* AsMo₃P₂ (space group R32, no. 155): SevenNet-l3i5 (machine-learned potential) transverse elastic wave velocity in the polycrystal 2.984 km/s, Debye characteristic temperature from elastic data 402.2 K
* CoIr₄ (space group R3̄m, no. 166): DFT (PBEsol) transverse elastic wave velocity in the polycrystal 3.272 km/s, Debye characteristic temperature from elastic data 454.4 K
* Y4Ni2Ru2Ga (space group Cm): MACE-MPA-0 (machine-learned potential) transverse elastic wave velocity in the polycrystal 2.256 km/s, Debye characteristic temperature from elastic data 275.7 K
* Ba6FeCoC8 (space group P-1): PET-OMat-S (machine-learned potential) transverse elastic wave velocity in the polycrystal 1.794 km/s, Debye characteristic temperature from elastic data 214.8 K
* Co₃FeScZr₃ (space group C2/c, no. 15): MACE-MPA-0 (machine-learned potential) transverse elastic wave velocity in the polycrystal 2.581 km/s, Debye characteristic temperature from elastic data 342.3 K
* AuLuPd₃ (space group Cm, no. 8): PET-OMat-S (machine-learned potential) transverse elastic wave velocity in the polycrystal 1.738 km/s, Debye characteristic temperature from elastic data 225.2 K
* CoIrLa (space group Imma, no. 74): MACE-MPA-0 (machine-learned potential) transverse elastic wave velocity in the polycrystal 1.521 km/s, Debye characteristic temperature from elastic data 195.7 K
* HfS₁₂Sn₄Zr₃ (space group Pm, no. 6): PET-OMAD-S (machine-learned potential) transverse elastic wave velocity in the polycrystal 1.983 km/s, Debye characteristic temperature from elastic data 230.0 K
* TaMoAs4 (space group P2/m): DFT (PBEsol) transverse elastic wave velocity in the polycrystal 3.148 km/s, Debye characteristic temperature from elastic data 403.6 K
* La4Zn4AlIn3 (space group Pm): MACE-MPA-0 (machine-learned potential) transverse elastic wave velocity in the polycrystal 2.110 km/s, Debye characteristic temperature from elastic data 238.6 K
* La2Sb4O8BrCl (space group I4/mmm): SevenNet-0+D3(BJ) (machine-learned potential) transverse elastic wave velocity in the polycrystal 2.099 km/s, Debye characteristic temperature from elastic data 273.5 K
* CNbTa (space group Pmc2₁, no. 26): PET-OMat-S (machine-learned potential) transverse elastic wave velocity in the polycrystal 3.115 km/s, Debye characteristic temperature from elastic data 428.9 K
* AsBi₂LaTeY₃ (space group C2/m, no. 12): MACE-MPA-0 (machine-learned potential) transverse elastic wave velocity in the polycrystal 2.178 km/s, Debye characteristic temperature from elastic data 230.3 K
* GaHf₄Sb₂Zr₂ (space group Amm2, no. 38): r2SCAN meta-GGA transverse elastic wave velocity in the polycrystal 2.531 km/s, Debye characteristic temperature from elastic data 302.2 K
* ordered Sr₁.₅Ca₁.₅Sn₅ (space group C2, no. 5): r2SCAN meta-GGA transverse elastic wave velocity in the polycrystal 1.938 km/s, Debye characteristic temperature from elastic data 206.1 K
* AlBa₂Ga₃Se₈ (space group Pm, no. 6): PET-MAD-S 1.6 (machine-learned potential) transverse elastic wave velocity in the polycrystal 1.941 km/s, Debye characteristic temperature from elastic data 208.2 K
* GaS₂Se₄Y₃ (space group P1, no. 1): MACE-MPA-0 (machine-learned potential) transverse elastic wave velocity in the polycrystal 2.245 km/s, Debye characteristic temperature from elastic data 254.2 K
* Ag₂AlGaS₄ (space group I4̄, no. 82): SevenNet-l3i5+D3(BJ) (machine-learned potential) transverse elastic wave velocity in the polycrystal 1.809 km/s, Debye characteristic temperature from elastic data 220.8 K
* Mg₂RaS₃ (space group Immm, no. 71): DFT (PBEsol) transverse elastic wave velocity in the polycrystal 2.689 km/s, Debye characteristic temperature from elastic data 311.8 K
* P₂SeTeY₄ (space group C2/m, no. 12): PET-MAD-S 1.6 (machine-learned potential) transverse elastic wave velocity in the polycrystal 2.864 km/s, Debye characteristic temperature from elastic data 322.7 K
* Ge₄HfPd₄Zr₃ (space group Pm, no. 6): PET-OMat-S+D3(BJ) (machine-learned potential) transverse elastic wave velocity in the polycrystal 2.847 km/s, Debye characteristic temperature from elastic data 369.7 K
* Cu₂MgS₂SeSiTe (space group Cm, no. 8): MACE-MPA-0 (machine-learned potential) transverse elastic wave velocity in the polycrystal 2.224 km/s, Debye characteristic temperature from elastic data 265.3 K
* Lu₂MgNi₉ (space group R3m, no. 160): r2SCAN meta-GGA transverse elastic wave velocity in the polycrystal 2.737 km/s, Debye characteristic temperature from elastic data 385.1 K
* GeO₈SiU₂ (space group I4̄, no. 82): MACE-MPA-0 (machine-learned potential) transverse elastic wave velocity in the polycrystal 2.796 km/s, Debye characteristic temperature from elastic data 409.6 K